detailed balance with unit sticking on r2SCAN+rVV10//rev-vdW-DF2 predicts that CH3CH(CH3)NCHCH3 adsorbed on the Al-terminated θ-CuAl2(001) surface (remark: the same calculation in rev-vdW-DF2 missed its lab check on binding energies) has a log10 of the desorption rate constant in s⁻¹ (200 °C) of -5.9, a log10 of the desorption rate constant in s⁻¹ (300 °C) of -1.6 and a log10 of the desorption rate constant in s⁻¹ (400 °C) of 1.4.

detailed balance with unit sticking on rev-vdW-DF2 predicts that adsorbed C6H6 on Al-terminated Al3Ti(110) (remark: this method missed its lab check on binding energies) has a log10 of the desorption rate constant in s⁻¹ (200 °C) of 10.3, a log10 of the desorption rate constant in s⁻¹ (300 °C) of 11.0 and a log10 of the desorption rate constant in s⁻¹ (400 °C) of 11.5.

detailed balance with unit sticking on r2SCAN+rVV10//rev-vdW-DF2 gives CH3N(CH3)CH2C(CH3)O on the Ni/Si-terminated NiSi(010) surface (b < a < c setting) (remark: the same calculation in rev-vdW-DF2 missed its lab check on binding energies) a log10 of the desorption rate constant in s⁻¹ (200 °C) of -14.5, a log10 of the desorption rate constant in s⁻¹ (300 °C) of -8.3 and a log10 of the desorption rate constant in s⁻¹ (400 °C) of -4.0.

detailed balance with unit sticking on rev-vdW-DF2 predicts that WH2Cp2 adsorbed on W(110) (remark: this method missed its lab check on binding energies; some starts fell apart, so it may be short-lived) has a log10 of the desorption rate constant in s⁻¹ (200 °C) of -36.2, a log10 of the desorption rate constant in s⁻¹ (300 °C) of -26.7 and a log10 of the desorption rate constant in s⁻¹ (400 °C) of -20.1.

detailed balance with unit sticking on RPBE//rev-vdW-DF2 gives cyclo[C(CH2CH3)CH2CH2CHCHCH] adsorbed on Ru(10-15) (remark: the same calculation in rev-vdW-DF2 missed its lab check on binding energies) a log10 of the desorption rate constant in s⁻¹ (200 °C) of 3.7, a log10 of the desorption rate constant in s⁻¹ (300 °C) of 6.3 and a log10 of the desorption rate constant in s⁻¹ (400 °C) of 8.0.

detailed balance with unit sticking on optB88-vdW//rev-vdW-DF2 predicts that CpH adsorbed on Al/Co-terminated CoAl(110) (remark: the same calculation in rev-vdW-DF2 missed its lab check on binding energies) has a log10 of the desorption rate constant in s⁻¹ (200 °C) of -0.5, a log10 of the desorption rate constant in s⁻¹ (300 °C) of 2.7 and a log10 of the desorption rate constant in s⁻¹ (400 °C) of 5.0.

detailed balance with unit sticking on r2SCAN+rVV10//rev-vdW-DF2 predicts that Al(N(CH3)2)F2 adsorbed on Al-terminated RuAl(100) (remark: the same calculation in rev-vdW-DF2 missed its lab check on binding energies) has a log10 of the desorption rate constant in s⁻¹ (200 °C) of -15.0, a log10 of the desorption rate constant in s⁻¹ (300 °C) of -9.2 and a log10 of the desorption rate constant in s⁻¹ (400 °C) of -5.1.

detailed balance with unit sticking on rev-vdW-DF2 gives N2 on Hf/N-terminated HfN(100) (remark: this method missed its lab check on binding energies; the program warned about an electronic state) a log10 of the desorption rate constant in s⁻¹ (200 °C) of 8.0, a log10 of the desorption rate constant in s⁻¹ (300 °C) of 9.2 and a log10 of the desorption rate constant in s⁻¹ (400 °C) of 9.9.

detailed balance with unit sticking on RPBE//rev-vdW-DF2 predicts that HCN adsorbed on Si-terminated ZrSi2(021) (axes c < a < b) (remark: the same calculation in rev-vdW-DF2 missed its lab check on binding energies) has a log10 of the desorption rate constant in s⁻¹ (200 °C) of 7.6, a log10 of the desorption rate constant in s⁻¹ (300 °C) of 9.3 and a log10 of the desorption rate constant in s⁻¹ (400 °C) of 10.4.

detailed balance with unit sticking on rev-vdW-DF2 gives N2H4/Ni(111) (remark: this method missed its lab check on binding energies) a log10 of the desorption rate constant in s⁻¹ (200 °C) of 4.2, a log10 of the desorption rate constant in s⁻¹ (300 °C) of 6.4 and a log10 of the desorption rate constant in s⁻¹ (400 °C) of 7.9.

detailed balance with unit sticking on rev-vdW-DF2 gives the Si2Cl6/HfSi(210) adsorption system (Si-terminated surface, crystal axes chosen so that b < c < a) (remark: this method missed its lab check on binding energies; a pose with a barely broken bond is lower; some starts fell apart, so it may be short-lived) a log10 of the desorption rate constant in s⁻¹ (200 °C) of 1.2, a log10 of the desorption rate constant in s⁻¹ (300 °C) of 3.9 and a log10 of the desorption rate constant in s⁻¹ (400 °C) of 5.8.

detailed balance with unit sticking on rev-vdW-DF2 gives SiCl2I2/RuSi(110) (CsCl-type, Ru/Si-terminated) (remark: this method missed its lab check on binding energies; some starts fell apart, so it may be short-lived) a log10 of the desorption rate constant in s⁻¹ (200 °C) of 6.3, a log10 of the desorption rate constant in s⁻¹ (300 °C) of 8.1 and a log10 of the desorption rate constant in s⁻¹ (400 °C) of 9.3.